Simulation summary

| formula | symmetry | functional | result |
|---|---|---|---|
| C15 TaCo2 | Fd-3m | mBEEF | DOS within ~0.2 eV of E_F 0.780 states/eV per atom; DOS spin polarization near E_F 39.15 %; maximum site-projected spin moment 1.340 μ_B |
| CoTi3Cu4 | P4mm, no. 99 | revTPSS | DOS within ~0.2 eV of E_F 1.020 states/eV per atom |